formula & case & method & remark & minimum Ti-Ni internuclear distance [Å] & minimum Ti-Al internuclear distance [Å] & titanium solute charge by Bader partitioning [e] & extra boundary-normal displacement of the grains compared with the clean boundary (positive = expansion) [Å] \\
\hline
Σ3 (111)[1-10] symmetric tilt grain boundary of CsCl-structured NiAl with substitutional Ti on Ni sites & solute coverage of 3.52 nm⁻² & r2SCAN & the solute changed the boundary's structure & 2.44 & 2.63 & 1.20 & 0.24 \\